DFT results

compound, space group, case, theory, remark, result, experiment
CHCHCHC* dissociation into CHCHC* + CH* on the silicon-terminated (210) surface of HfSi (b < c < a setting), -, -, harmonic transition-state theory on rev-vdW-DF2, this method missed its lab check on barriers, "decadic logarithm of the forward rate coefficient in s⁻¹ at 200 °C -0.2; decadic logarithm of the forward rate coefficient in s⁻¹ at 300 °C 2.1; decadic logarithm of the forward rate coefficient in s⁻¹ at 400 °C 3.7; log10(k_rev/s⁻¹) at 300 °C, per site at unit coverages 3.4", -
vacancy of S beside a vacancy of S across the layer in free-standing monolayer GeS (puckered), -, -, dielectric-dependent range-separated hybrid r2SCAN, such values missed their lab check, "charge-state transition level (+1/0) referenced to the VBM 0.98 eV; donor ionization energy (+1/0) 2.48 eV; Fermi-level position of the +1/0 charge-state transition, with the vacuum level as zero -5.16 eV; acceptor ionization energy (0/-1) 2.17 eV; charge-state transition level (0/-1) under the CBM 1.29 eV; Fermi-level position of the 0/-1 charge-state transition, with the vacuum level as zero -3.98 eV", -
"Si(111), with one H on each top Si atom, after adsorbing 1.7 HCl per nm²", -, 1.15 nm² cell, rev-vdW-DF2//r2SCAN+rVV10, "a rebuilt layer, which a real surface needn't reach; r2SCAN+rVV10 missed its lab check on level shifts", "modification-induced vacuum level shift, measured against the potential deep inside the slab 0.45 eV", -
Cu(111) (clean surface), -, "(cyclopentadienyl)tris(dimethylamido)hafnium adsorbed on a full inhibitor layer of 1-octanethiol (bound by OctSH → C8H17S* + ½ H2; 6.1 per nm²), 1.48 nm² cell", optB88-vdW//r2SCAN+rVV10, not checked against measurements, molecular adsorption energy (negative if bound) -0.72 eV, -
Al, Fm-3m, "in shear on (001) along [110], other stresses relaxed", DFT (r2SCAN), -, "lowest vibrational frequency of a small supercell strained 14% in shear (rigid translations removed, imaginary shown as negative) 2.62 THz; lowest vibrational frequency of a small supercell strained 17.5% in shear (rigid translations removed, imaginary shown as negative) 1.79 THz", -
In-Zn-O in the amorphous phase (In:Zn at. ratio 1:5), -, "Zn atom (neighbours O at 1.90, 1.95 and 2.09 Å; nearest metal Zn at 2.66 Å; 1.29 Å from the defect) with the most spin in its sphere at an O vacancy (charge +1; the missing O was bonded to 1 In and 3 Zn; nearest metals Zn at 1.3 Å, Zn at 1.7 Å, Zn at 2.3 Å, In at 2.6 Å and Zn at 3.3 Å)", LAK on r2SCAN geometries, not checked against measurements; a learned potential made the glass; it may ionize in a larger cell; the isotropic part lacks core polarization; this form is never the stable one in HSE06, isotropic part of the ⁶⁷Zn hyperfine interaction 264 MHz; ⁶⁷Zn hyperfine principal value (smallest in magnitude) 252 MHz; ⁶⁷Zn hyperfine principal value (intermediate in magnitude) 256 MHz; largest-magnitude principal component of the zinc-67 hyperfine interaction 285 MHz, -
non-crystalline InGaZnO4, -, "O atom (bonded to 1 In and 2 Ga at 1.86 to 2.15 Å), defect-free, quenched sample 3", DFT (r2SCAN), "such values missed their lab check; a learned potential made the glass; the sign means little, as η is near 1", ¹⁷O quadrupole coupling C_Q (eQV_zz/h) -4.12 MHz; quadrupolar asymmetry 0.93, -
B20 RuSi, -, F substitutional on Si, DFT (r2SCAN), -, "unpaired-electron count n_unp at a net charge of +1 0.0; unpaired-electron count n_unp at a net charge of 0 1; unpaired-electron count n_unp at a net charge of -1 0.0; m_loc(F), q = 0, PAW-sphere projection 0.03 Bohr magnetons", -
"C11b-phase WSi2 bicrystal boundary of symmetric tilt type, with grain boundary plane (203) and rotation axis [010]", -, -, RPBE, not checked against measurements; a lower structure may exist, work of separation of the interface 2.80 J m-2, -
Si-terminated TaSi2(10-12) slab with Sn substituted at one Si site 0.4 Å below the surface, -, -, BEEF-vdW on rescaled rev-vdW-DF2 geometries, the same calculation in rev-vdW-DF2 missed its lab check on pure metals, "substitution energy E_sub (Sn from solid α-Sn, Si to solid Si) -0.23 eV; segregation energy E_seg with respect to the same type of site at a depth of 4.2 Å (negative if this site is favoured) -2.10 eV", -
wurtzite GaN, -, "Co in an interstitial position, charge +2, spin 3/2, about C3v symmetry, nucleus: Ga with 4 N at 1.84 to 2.09 Å and 1 Co at 2.33 Å, 2.33 Å from the atom with the most spin, mean of 3 alike", hybrid DFT (HSE06), -, nuclear quadrupole coupling constant (NQCC) of gallium-69 -51.0 MHz; η_EFG 0.45; net unpaired spin inside the atomic Voronoi polyhedron -0.005 electrons; site-projected net spin of s character (PAW sphere) -0.003 electrons; PAW-sphere p spin population of the atom -0.001 electrons; d contribution to the site's PAW-sphere spin magnetisation -0.001 electrons, -
"CoCp(CO)2 adsorbed on bare Si0.5Ge0.5(100), with buckled dimers (p(2×2))", -, "coverage 0.82 per nm², intact", ωB97M-V//r2SCAN+rVV10, "the same calculation in r2SCAN+rVV10 missed its lab check; partly dissociated, with a bond stretched by over 18%; one random arrangement of the alloy", "energy of adsorption, negative when adsorption is favorable -1.22 eV", -
short-circuited W(110)/Pca2_1-Hf0.5Zr0.5O2(001)/W(110) heterostructure, -, "8 cation planes thick, ordered alloy, bcc W strained to fit the film, abrupt single-domain model, polarization counted from cubic fluorite, polarized from bottom to top, with one O moved from the film's outermost layer into the electrode at the bottom interface, one per 79 Å², neutral cell", r2SCAN+rVV10, not checked against measurements; the moved atom left the layer that it was put in, defect-induced Bader electron gain of the bottom electrode's own atoms -0.01; electrons transferred from defect to top-electrode atoms (Bader) -0.06; Bader charge of the moved O -1.13 e; depth of the moved O past the electrode's first metal plane 0.27 Å, -
"freestanding HfO2 membrane with (112) faces and 8 cation layers, derived from the tetragonal P42/nmc polymorph", -, "indexed on a 3.6 × 3.6 × 5.2 Å cell, with 1 × (3 O replaced by 2 N) on each face per 36 Å² cell", HSE06 on r2SCAN+rVV10 geometries, not checked against measurements, bulk energy of the parent phase with respect to monoclinic P21/c bulk 154.7 meV per cation, -
HfZrO4, Pc, "H in an interstitial position paired with a F substitutional on O, polar orthorhombic phase, Hf and Zr in alternate (001) planes, charge -2, on the O site with 2 Zr at 2.04 to 2.16 Å and 1 Hf at 2.13 Å", DFT (r2SCAN), "such values missed their lab check, which had only other elements", Zr 3d EB(defective) − EB(pristine) in the initial-state picture for an atom 1.8 Å from the defect centre -1.17 eV; Zr 3d EB(defective) − EB(pristine) in the initial-state picture for an atom 2.6 Å from the defect centre -0.06 eV; Hf 4f EB(defective) − EB(pristine) in the initial-state picture for an atom 2.7 Å from the defect centre 0.06 eV; Hf 4f EB(defective) − EB(pristine) in the initial-state picture for an atom 2.8 Å from the defect centre -0.14 eV; Zr 3d EB(defective) − EB(pristine) in the initial-state picture for an atom 2.9 Å from the defect centre -0.77 eV; Hf 4f EB(defective) − EB(pristine) in the initial-state picture for an atom 4.1 Å from the defect centre -0.90 eV, -
NbSi2, P6_422, "(11-21) facet, outer planes as cut: NbSi2/Si/NbSi/Si at depths of 0.0/0.3/0.4/1.8 Å", RPBE//rev-vdW-DF2, not checked against measurements, WF 4.14 eV, NbSi2 (P6222): work function 4.18 eV (298 K)
gadolinium- and fluorine-doped tetragonal HfO2 (space group P42/nmc) with Gd on 6.25% of the cation sites and F on 3.12% of the anion sites, -, "stress-free, one quasi-random Hf30Gd2O62F2 cell", r2SCAN+rVV10, "the tetragonal cell is distorted, and is tetragonal only on average", effective number of nearest neighbors of Gd 7.6; average length of bonds to Gd 2.336 Å; effective number of nearest neighbors of Hf 6.5; average length of bonds to Hf 2.131 Å; effective number of nearest neighbors of O 3.3; average length of bonds to O 2.139 Å, -
an extra H atom in amorphous WSi2, -, "in one cell, at the highest saddle of the easiest endless path, with nearby atoms W 1.82, W 1.85, Si 2.01, Si 2.05 Å away, without zero-point energy", DFT (r2SCAN), not checked against measurements; a cell of the glass isn't fully settled; for H in metallic glasses such barriers are mostly above the measured ones; a learned potential made the glass, activation energy for permeation per atom relative to H2 gas 1.07 eV; energy barrier to diffusion E_diff 1.00 eV, -
zinc-blende AlAs, F-43m, "Sn on As's site, charge -1, no free-carrier scattering, 1e20 defects/cm³", PBEsol (partly with r2SCAN force constants) + T-matrix and Boltzmann transport, the same calculation in r2SCAN missed its lab check on dopants that give free carriers; the defect's scattering is probably a little low, lattice contribution to thermal conductivity at 300 K including boundary scattering with Lb = 20 nm 6.19 W m⁻¹ K⁻¹; lattice contribution to thermal conductivity at 300 K including boundary scattering with Lb = 100 nm 12.8 W m⁻¹ K⁻¹; lattice contribution to thermal conductivity at 300 K including boundary scattering with Lb = 1000 nm 23.9 W m⁻¹ K⁻¹, -
gaseous ZnI⁺, -, cation of: zinc monoiodide, ωB97M-V//ωB97X-D3(BJ), -, GS spin multiplicity 1, -
gaseous GeHMeCl2, -, name: dichloro(methyl)germane, CCSD(T)//ωB97X-D3(BJ), not checked against measurements, ionisation energy (vertical) 11.16 eV; ionization energy (adiabatic) 10.70 eV; AEA 0.69 eV; VDE (anion) 2.78 eV, -
"process e⁻ + HfCl3(NH2) → HfCl3⁻ + NH2 (DEA, gas phase)", -, -, ωB97M-V//ωB97X-D3(BJ), not checked against measurements, 0 K thermochemical threshold energy 3.33 eV, -
"thermal Ir ALD process (precursor: Ir(C2H4)2(C5H5), reactant: HCHO, substrate: Ir(111))", -, "doses: 10 Pa for 2 s then 100 Pa for 10 s, with 5 s purges", a mean-field microkinetic model on r2SCAN+rVV10//rev-vdW-DF2 (worse than guessing on published processes), "this model missed its lab check; the model has no sink for the precursor's carbon, so any that stays limits growth; no growth of Ir, with solid C favoured; that may be false, as this functional puts deposition too far uphill", net Ir GPC at 100 °C 0.00 atoms/nm²; net Ir GPC at 200 °C 0.00 atoms/nm²; net Ir GPC at 300 °C 0.00 atoms/nm²; net Ir GPC at 400 °C 0.00 atoms/nm², -
the Mo vacancy on bcc Mo(110), -, "in a larger cell of 126 sites, ideal cut", RPBE, the same calculation in r2SCAN missed its lab check on pure metals' adatoms, "Em∥, migration barrier in the [001] direction 1.16 eV; activation energy for migration across [001] 1.16 eV", -
the gas-phase ligand exchange TaBr5 + AlCl3 → TaBr4Cl + AlBrCl2, -, -, ωB97X-D3(BJ), -, "reacting Ta-Br bond length in reactant 1 2.46 Å; MBO of the reacting Ta–Br bond in reactant 1 1.15; q(Ta) (Hirshfeld, reactant 1) 0.48 e; second reactant's reacting Al–Cl bond length 2.07 Å; Al–Cl Mayer bond order in the second reactant (reacting bond) 1.27; Hirshfeld charge of the aluminum atom in the second reactant 0.54 e", -
SiO2/Si(001), -, O atom (bonded to 2 Si at 1.61 to 1.64 Å with an angle of 152°; 2.1 Å from the defect's centre; 0.9 Å into the amorphous SiO2 from the interface) at an O vacancy (charge 0; 0.3 Å into the Si from the interface) in a stack, r2SCAN ΔSCF on HSE06 geometries, atoms' shifts narrowly missed their lab check; one small model of the interface, O 1s binding energy shift relative to the average inside the defect-free amorphous SiO2 -1.00 eV, -
an O vacancy with added S near the interface of amorphous SiO2 on amorphous InGaZnO4 (model 2), -, 2.3 Å into the amorphous InGaZnO4 from interface 1, HISS, one site in one model; a metastable level in HSE06; the glass itself may hold the carrier; includes a wider rearrangement of the stack; the same calculation in HSE06 missed its lab check, "Et − Ev (+2/+1), a-InGaZnO4 3.11 eV", -
bare W(110) slab, -, "surface W atom (bonded to 10 W, and to 2 O and Mo of the adsorbate; 0.1 Å above the adsorbate-free surface's top heavy atom) beside intact adsorbed MoO2Cl2, coverage 0.88 per nm²", r2SCAN+rVV10, "partly dissociated, with a bond stretched by over 18%; at best metastable, as a reacted form is lower", length of the shortest tungsten–tungsten bond 2.68 Å; largest bond length d(W–W) 3.27 Å; min. W-O bond length (O in adsorbate) 2.12 Å; max. W-O bond length (substrate-adsorbate) 2.16 Å; tungsten–molybdenum bond distance to the adsorbate 2.70 Å, -
"Al_4/W2N(001), tetragonal β-Mo2N prototype, unterminated", -, "lowest form found, unreacted with the surface", r2SCAN+rVV10, "this method missed its lab check; the program warned about an electronic state; the slab's magnetism may be an artefact; the surface is metastable, as it has a lower form", "Eb = [n E_adatom/slab − E_cluster/slab − (n − 1) E_slab]/n 0.08 eV; reaction energy for cluster(N) → cluster(N−1) + isolated adatom, all adsorbed 0.08 eV; E_form per atom (vs. bulk metal) -0.84 eV; cohesive energy per atom of the adsorbed cluster, including its bonding to the surface, vs. free atoms (positive = bound) 4.58 eV; E_frag (2 + 2 atoms, fragments adsorbed) 0.57 eV", -
hydroxylated m-ZrO2(-111) slab carrying 4.5 bridging OH per nm², -, "HfCl4 adsorbed on a full inhibitor layer of (dimethylamino)trimethylsilane (bound by SiMe3(NMe2) + H* → SiC3H9* + C2H7N; 3.0 per nm²), less one molecule per cell,, 1.33 nm² cell", transition-state theory on rev-vdW-DF2//r2SCAN+rVV10, not checked against measurements; with estimated vibrations, Arrhenius Ea for molecular desorption at 250 °C 1.61 eV; base-10 logarithm of the rate constant for desorption of the intact molecule in s⁻¹ at 150 °C -2.0; base-10 logarithm of the rate constant for desorption of the intact molecule in s⁻¹ at 250 °C 1.7; base-10 logarithm of the rate constant for desorption of the intact molecule in s⁻¹ at 350 °C 4.2, -
"cleavage of hydrogen from surface-bound CH3CC, with CH2CC and H both staying adsorbed, on Al3Ta(110) terminated by aluminum", -, -, optB88-vdW//rev-vdW-DF2, the same calculation in rev-vdW-DF2 missed its lab check, "forward barrier Ea,fwd, referenced to the adsorbed reactant 1.39 eV", -
Al7BN8, Cm, "In substitutional on Al, an ordered alloy, on the 4b site with 4 N neighbours at a mean 1.90 Å", DD-RSH-CAM, a charge may not be stable, highest stable charge state 4 e, -